Computed values

Task: estimate the HISS result for a near-interface Si dangling bond backed by three Si, HfO₂ on Si(001) (0.7 Å into the Si from interface 2, the lower (001) face of Si against HfO2, total charge 0, reaction: Si-H + HCl → Si-Cl + H2) (remark: one path at one site in one model; not checked against measurements).
Answer: reaction energy from isolated reactants to isolated products -0.77 eV

Task: estimate the PBEsol ΔSCF on r2SCAN+rVV10 geometries result for an O atom (in CHMnO2; bonded to C and Mn) of the adsorbed product of the step O-Mn(EtCp)* + HCOOH → O-Mn(O2CH)* + EtCpH (earlier: Mn(EtCp)2 binds at O-H and loses EtCp as EtCpH) on α-cristobalite SiO2(101) with 4.9 single silanols per nm² (coverage 0.61 per nm²) (remark: its lab check passed, but had no case like this; the product may have lower forms).
Answer: BE(O 1s) relative to E_vac of the surface prior to adsorption (single-line experimental calibration) 538.08 eV and ΔE_B(O 1s) relative to the substrate line 0.14 eV

Task: estimate the LAK with a full core hole on r2SCAN geometries result for an O atom (neighbours In at 2.01 Å (which has 5 O), In at 2.08 Å (6 O); 3.85 Å from the defect) at an O vacancy (charge +2; the missing O was bonded to 2 In and 1 Ga; nearest metals Ga at 1.3 Å, In at 2.4 Å, In at 2.5 Å, Zn at 2.9 Å and In at 3.3 Å) in amorphous multicomponent oxide with In, Ga and Zn cations in a mole ratio of 10:1:1 (remark: such values missed their lab check; a learned potential made the glass; includes a lasting rearrangement of the glass).
Answer: O K-edge NEXAFS onset shift referenced to the same atom without the defect -1.20 eV and O K-edge NEXAFS centroid shift referenced to the same atom without the defect -0.23 eV

Q: What does DFT (r2SCAN) give for an extra Sb atom in amorphous Ta40W35Si25 (relaxed from the largest voids, mean over sites) (remark: this method missed its lab check; a learned potential made the glass; single hops understate the barrier to diffusion)?
A: The single-hop diffusion barrier, easiest hop is 1.89 eV.